LAK on r²SCAN geometries gives an O atom (bonded to 1 Ga and 2 Zn; 2.83 Å from the defect) at interstitial H (charge -1; as H on metal; nearest metals In at 1.7 Å, Zn at 3.0 Å, Ga at 3.2 Å, Zn at 3.4 Å and Zn at 3.5 Å) in amorphous InGaZnO4 (cooled at 270 K/ps) (remark: such values missed their lab check; a learned potential made the glass; usually not the lowest form at this charge) a quadrupole coupling C_Q of ¹⁷O of 4.39 MHz.